Calculated properties

Within r²SCAN, Sr2GeF8 (space group C2/m) is found to have an average Bader volume of Sr of 16.5 Å3, an average Bader volume of Ge of 5.4 Å3 and an average Bader volume of F of 15.4 Å3.

Within r²SCAN, Pd2AgAu9 (space group P4/mmm) is found to have a ρλ along the worst axis of 10.9 ×10⁻¹⁶ Ω m².